DFT results

1. Si(NH2)3-NH2 + H3O⁺ acid hydrolysis reaction in water (Si–N cleavage, silicon nitride cluster model), 2 added explicit waters, c(etchant) = 1 mol/L, along the associative path: r²SCAN-D4/SMD//B3LYP-D4 (remark: this method missed its lab check; the change with temperature is unreliable; ωB97M-V's Si-N barriers are far below those from measured etch rates) log10 of the Eyring rate per bond in s⁻¹ (80 °C, 1 mol/L of etchant) 7.4, log10 of the Eyring rate per bond in s⁻¹ (160 °C, 1 mol/L of etchant) 8.7
2. the aqueous cleavage of the Si-Si bond of SiHF-Si on an edge of a ten-atom cage cut from silicon and capped with H, as on a (100) face (a cluster model of silicon) by OH⁻ with N(CH3)4⁺, 3 further explicit waters, etchant at 1 mol/L, its parts already together, associative path: ωB97M-V/C-PCM//B3LYP-D4 (remark: this method missed its lab check; the change with temperature is unreliable; rough, as its top isn't a saddle) log10 of the Eyring rate per bond in s⁻¹ (80 °C, 1 mol/L of preassociated etchant) 6.3